We ran DFT-r2SCAN on orthorhombic LaNi4Al (space group Cmmm, #65) and found that its density of states at the Fermi level is 0.37 per eV per atom.
When Sr3SbAs (space group Pmmn) is calculated with r2SCAN+rVV10 shifted to the HSE06 gap, the refractive index along the a axis at 589 nm is 3.46, the index of refraction along b at a wavelength of 589 nm is 3.50 and the RI at 589 nm (along c) is 4.29.
We ran DFT-r2SCAN on monoclinic Li3Cr2PuS6 (space group C2/m, #12) and found that its conduction-band effective mass is 1.90 m₀.
We ran r2SCAN+rVV10 on tetragonal AgGeTeSe (space group P4mm, #99) and found that its Ag 4d projected DOS at the Fermi level (states/eV per Ag atom) is 0.19, its Ge 4s projected DOS at the Fermi level (states/eV per Ge atom) is 0.099, its Ge 4p projected DOS at the Fermi level (states/eV per Ge atom) is 0.22, its Te 5s projected DOS at the Fermi level (states/eV per Te atom) is 0.020, its Te 5p projected DOS at the Fermi level (states/eV per Te atom) is 0.32 and its Se 4p projected DOS at the Fermi level (states/eV per Se atom) is 0.52.
When hexagonal Sr3PdGa3Ge2 (space group P-62m, #189) is calculated with DFT-r2SCAN, the formation energy per atom is -0.6 eV per atom.
We ran r2SCAN+rVV10 on monoclinic SrAcAgSe3 (space group P21/m, #11) and found that its average net Bader charge per Ag atom is 0.14 e, its average net Bader charge per Sr atom is 1.54 e, its average net Bader charge per Ac atom is 1.98 e and its average net Bader charge per Se atom is -1.22 e.
We ran DFT-r2SCAN on tetragonal C12A7 (space group I-4, #82) and found that its cell volume per atom is 15 Å³ per atom.
We ran DFT-r2SCAN on rhombohedral sodium indate (space group R-3m, #166) and found that its in-plane (ab) electron effective mass is 0.29 m₀ and its electron mass parallel to the c-axis is 0.36 m₀.